At the PBEsol at r2SCAN's lattice level, the C–Al complex (C(i)–Al(Si)) in diamond cubic Si (charge -1, Cs symmetry, local vibrational mode: the highest of 3) shows a harmonic frequency calculated in the 64-atom host supercell with one k-point of 1076 cm^-1. According to GGA-PBEsol, the band of the Si-O stretch of OH bonded to Si (mixed with the motion of the slab's own bonds; one mode per cell) at the reacting site after the step O-H* + GaMe3 → O-GaMe2* + CH4 on hydroxylated α-cristobalite SiO2(101) (single silanols, 4.9 OH/nm²) (simulation cell of 1.6 nm²) (remark: such values missed their lab check in r2SCAN+rVV10; the product may have lower forms) has a harmonic frequency of 901 cm^-1. According to rev-vdW-DF2, the band of the antisymmetric N-H stretch of hydrogen-bonded NH2 bonded to Si (one mode per cell) at the reacting site after the step N-H* + Hf(MeCp)2Me(OMe) → N-Hf(MeCp)2(OMe)* + CH4 on β-Si3N4(0001) with 6.0 NH2 and 6.0 NH per nm² (1.5 nm² cell) (remark: such values missed their lab check in r2SCAN+rVV10; the product may have lower forms) has a harmonic frequency of 3492 cm^-1. At the HSE06 at r2SCAN's lattice level, C on O's site next to Mg on Hf's site in monoclinic HfO2 in P21/c (charge 0, at a 3-fold site of O, C1 symmetry, local vibrational mode: the only one, mainly a stretch of O-C) (remark: its lab check passed, but had no case like this) shows a harmonic vibrational frequency of 1302 cm^-1.